Calculations on Cd6SeTe5 [P-4m2, no. 115] with r2SCAN meta-GGA yield a volume of 34.1 Å³/atom. With HSE06 hybrid DFT, we obtain for Ag2RuSc2 [I4/mmm, no. 139] a volume of 17.9 Å³/atom. With DFT-LDA, we obtain for TlK2CsCl4 [P2/m, no. 10] an E_f of -1.84 eV atom⁻¹. Calculations on Li4HF3 [Pm-3m] (+0.75% shear strain between [110] and [001]) with r2SCAN+D4 yield a calculated minimum vertical band gap of 7.916 eV. With HSE06 hybrid DFT, we obtain for Sr2NbO4 [I4/mmm] (remark: without LO-TO splitting) a highest-frequency Γ mode without LO–TO splitting of 611 cm^-1. Calculations on Heusler InAu2Hf with DFT (PBEsol) (remark: doubtful) yield an average electron speed at the Fermi level of 7.954 10⁵ m/s. Calculations on ZnSrO2 [R-3m, no. 166] (at 3 GPa) with HSE06 hybrid DFT yield a volume change of -4.635 %. With SevenNet-0 (machine-learned potential), we obtain for ZnYP [P-6m2, no. 187] a minimum optical phonon frequency ω_min at the Γ point (imaginary modes negative) of -89.37 cm^-1. Calculations on AgYSrTe3 [Cmcm, no. 63] with r2SCAN meta-GGA yield a total (electronic + ionic) dielectric constant of 17.3. Calculations on AlTiHf2 [Fm-3m, no. 225] with r2SCAN meta-GGA yield a net magnetization of 0.61 μB per atom. With DFT (PBEsol), we obtain for Pd5ScS [P4/mmm, no. 123] an electron-phonon resistivity at 300 K of 44.4 μΩ cm. Calculations on Ni3IrCo5 [P31m, no. 157] with HSE06 hybrid DFT (remark: doubtful: the cell isn't fully relaxed) yield an E_f of -0.11 eV atom⁻¹.